Calculated properties

## orthorhombic HgSnBi2 (010) surface [Pmmn, orthorhombic]
r2SCAN+rVV10 results
work function: 4.22 eV